{"formula": "activated complex of the gas-phase reaction in which Si2H6 silylates Nb(CH3)3Cl2 to yield Nb(SiH3)(CH3)2Cl2 and SiH3CH3", "case": "on the singlet potential energy surface", "xc": "ωB97X-D3(BJ)", "magnitude of the imaginary frequency [cm-1]": 274, "Nb-Si distance (additional bond between the two reactants) [Å]": 2.60, "Nb-Si Mayer bond order (additional bond between the two reactants)": 0.53, "Nb-H distance (additional bond between the two reactants) [Å]": 1.87, "Nb-H Mayer bond order (additional bond between the two reactants)": 0.38, "total Hirshfeld charge on the first reactant's atoms [e]": -0.11}
{"formula": "second transition state in the aqueous cleavage of the Hf-O bond of Hf(OH)3-OZr(OH)3 (a cluster model of doped or mixed HfO2) by HF", "case": "3 further explicit waters, etchant at 1 mol/L, a path on which the metal first binds the new group; at this point: Hf-O breaks", "xc": "B3LYP-D4/C-PCM", "magnitude of the imaginary frequency [cm-1]": 86}
{"formula": "the first transition state in the aqueous cleavage of the Ti-O bond of Ti(OH)3-OTi(OH)3 (a cluster model of TiO2) by HF with H3O⁺", "case": "3 further explicit waters, etchant at 1 mol/L, its parts already together, a path on which the metal first binds the new group; at this point: Ti-F forms and H transfer", "xc": "B3LYP-D4/C-PCM", "magnitude of the imaginary frequency [cm-1]": 235}
{"formula": "gas-phase protonolysis TS for SiCl(CH3)3 + HBr → SiBr(CH3)3 + HCl", "case": "on the singlet potential energy surface", "xc": "ωB97X-D3(BJ)", "magnitude of the imaginary frequency [cm-1]": 312, "total Hirshfeld charge on the first reactant's atoms [e]": 0.15}
{"formula": "gas-phase protonolysis TS for VCl4 + H2O2 → V(OOH)Cl3 + HCl", "case": "doublet pathway", "xc": "ωB97X-D3(BJ)", "magnitude of the imaginary frequency [cm-1]": 825, "total Hirshfeld charge on the first reactant's atoms [e]": -0.18, "net spin population on the first reactant's atoms": 1.00}
{"formula": "the transition state of the gas-phase abstraction Rh(Me-amd)(CO)2 + F → Rh(CH3NC(CH3)NCH2)(CO)2 + HF", "case": "doublet path; Me-amd: N,N'-dimethylacetamidinate", "xc": "ωB97X-D3(BJ)", "magnitude of the imaginary frequency [cm-1]": 1141, "Rh-F distance (additional bond between the two reactants) [Å]": 2.44, "Rh-F Mayer bond order (additional bond between the two reactants)": 0.27, "total Hirshfeld charge on the first reactant's atoms [e]": 0.39, "net spin population on the first reactant's atoms": 0.86}
{"formula": "gas-phase ligand-exchange TS for HfH(CH3O)3 + SiH4 → HfH2(CH3O)2 + SiH3OCH3", "case": "on the singlet potential energy surface", "xc": "ωB97X-D3(BJ)", "magnitude of the imaginary frequency [cm-1]": 266, "Hf-Si distance (additional bond between the two reactants) [Å]": 3.12, "Hf-Si Mayer bond order (additional bond between the two reactants)": 0.17, "total Hirshfeld charge on the first reactant's atoms [e]": 0.13}
{"formula": "transition state of the gas-phase ligand exchange Ta(N(CH3)2)5 + BH3 → TaH(N(CH3)2)4 + BH2N(CH3)2", "case": "step 2 of 2 on the singlet surface", "xc": "ωB97X-D3(BJ)", "magnitude of the imaginary frequency [cm-1]": 127, "total Hirshfeld charge on the first reactant's atoms [e]": 0.19}
{"formula": "transition state of the gas-phase reaction Hf(CH3O)(MeCp)2(CH3) + Si(O)(OSiH3)2 → Hf(OSi(OSiH3)2(cyclo[C(CH3)CHCHCHCH]))(CH3O)(MeCp)(CH3)", "case": "singlet path; second reactant: a molecular model of a silanone, which is an Si=O; surface modeled: silica", "xc": "ωB97X-D3(BJ)", "magnitude of the imaginary frequency [cm-1]": 99, "total Hirshfeld charge on the first reactant's atoms [e]": -0.13}
{"formula": "transition state of the gas-phase ligand exchange Ta((CH3)3CN)(N(CH3)2)3 + SiH(CH3)3 → TaH((CH3)3CN)(N(CH3)2)2 + Si(CH3)3(N(CH3)2)", "case": "on the singlet potential energy surface", "xc": "ωB97X-D3(BJ)", "magnitude of the imaginary frequency [cm-1]": 51, "Ta-Si distance (additional bond between the two reactants) [Å]": 2.99, "Ta-Si Mayer bond order (additional bond between the two reactants)": 0.15, "total Hirshfeld charge on the first reactant's atoms [e]": 0.07}
{"formula": "transition state of the gas-phase ligand exchange Ni(dmap)2 + SiH(CH3)3 → NiH(dmap) + Si(CH3)3(OCH(CH2N(CH3)2)(CH3))", "case": "triplet path; dmap: 1-dimethylamino-2-propoxide", "xc": "ωB97X-D3(BJ)", "magnitude of the imaginary frequency [cm-1]": 100, "Ni-Si distance (additional bond between the two reactants) [Å]": 2.84, "Ni-Si Mayer bond order (additional bond between the two reactants)": 0.21, "total Hirshfeld charge on the first reactant's atoms [e]": 0.10, "net spin population on the first reactant's atoms": 1.92}
{"formula": "transition state of the gas-phase silylation MoH2(EtCp)2 + SiH4 → MoH2(EtCp)(SiH3) + EtCpH", "case": "triplet path; EtCpH: 1-ethylcyclopentadiene", "xc": "ωB97X-D3(BJ)", "magnitude of the imaginary frequency [cm-1]": 677, "Mo-H distance (additional bond between the two reactants) [Å]": 1.74, "Mo-H Mayer bond order (additional bond between the two reactants)": 0.43, "H-Si distance (additional bond between the two reactants) [Å]": 1.98, "H-Si Mayer bond order (additional bond between the two reactants)": 0.26, "total Hirshfeld charge on the first reactant's atoms [e]": 0.19}
{"formula": "transition state of the gas-phase abstraction Pt(CH3)3Cp + O → Pt(CH2)(CH3)2Cp + OH", "case": "along the triplet reaction coordinate", "xc": "ωB97X-D3(BJ)", "magnitude of the imaginary frequency [cm-1]": 1000, "total Hirshfeld charge on the first reactant's atoms [e]": 0.16, "net spin population on the first reactant's atoms": 0.51}
{"formula": "gas-phase ligand-exchange TS for TaH2F3 + SiH4 → TaH3F2 + SiH3F", "case": "on the singlet potential energy surface", "xc": "ωB97X-D3(BJ)", "magnitude of the imaginary frequency [cm-1]": 220, "Ta-Si distance (additional bond between the two reactants) [Å]": 3.01, "Ta-Si Mayer bond order (additional bond between the two reactants)": 0.23, "total Hirshfeld charge on the first reactant's atoms [e]": 0.00}
{"formula": "the transition state of the gas-phase protolysis TiI4 + CH3SH → Ti(CH3S)I3 + HI", "case": "singlet path", "xc": "ωB97X-D3(BJ)", "magnitude of the imaginary frequency [cm-1]": 318, "total Hirshfeld charge on the first reactant's atoms [e]": -0.08}
{"formula": "transition state of the gas-phase oxidative addition Pt(CH3)2(cod) + SiH2Cl2 → Pt(SiH2Cl)(CH3)2(cod)Cl", "case": "singlet path; cod: 1,5-cyclooctadiene", "xc": "ωB97X-D3(BJ)", "magnitude of the imaginary frequency [cm-1]": 72, "total Hirshfeld charge on the first reactant's atoms [e]": 0.24}
{"formula": "transition state of the gas-phase protolysis Sb(N(CH3)2)3 + CH3OH → Sb(N(CH3)2)2(CH3O) + HN(CH3)2", "case": "on the singlet potential energy surface", "xc": "ωB97X-D3(BJ)", "magnitude of the imaginary frequency [cm-1]": 935, "total Hirshfeld charge on the first reactant's atoms [e]": 0.18}
{"formula": "the transition state of the gas-phase protolysis WO(OH)2F2 + H2O → WO(OH)3F + HF", "case": "singlet path", "xc": "ωB97X-D3(BJ)", "magnitude of the imaginary frequency [cm-1]": 426, "total Hirshfeld charge on the first reactant's atoms [e]": -0.06}
{"formula": "activated complex of the gas-phase reaction in which Si2Cl6 silylates NiCl2 to yield Ni(SiCl3)Cl and SiCl4", "case": "on the singlet potential energy surface", "xc": "ωB97X-D3(BJ)", "remark": "spin-contaminated", "magnitude of the imaginary frequency [cm-1]": 121, "Ni-Si distance (additional bond between the two reactants) [Å]": 2.36, "Ni-Si Mayer bond order (additional bond between the two reactants)": 0.45, "Ni-Cl distance (additional bond between the two reactants) [Å]": 2.60, "total Hirshfeld charge on the first reactant's atoms [e]": -0.33, "magnitude of the net spin population on the first reactant's atoms": 0.09}
{"formula": "the transition state of the gas-phase protolysis MoHCp2I + HI → MoCp2I2 + H2", "case": "singlet path", "xc": "ωB97X-D3(BJ)", "magnitude of the imaginary frequency [cm-1]": 438, "Mo-H distance (additional bond between the two reactants) [Å]": 2.62, "Mo-H Mayer bond order (additional bond between the two reactants)": 0.15, "total Hirshfeld charge on the first reactant's atoms [e]": 0.55}
{"formula": "transition state of the gas-phase addition MoO2(acac)2 + BH3 → MoH(O)(BH2O)(acac)2", "case": "singlet path, step 2 of 2; acac: acetylacetonate", "xc": "ωB97X-D3(BJ)", "magnitude of the imaginary frequency [cm-1]": 232, "total Hirshfeld charge on the first reactant's atoms [e]": 0.02}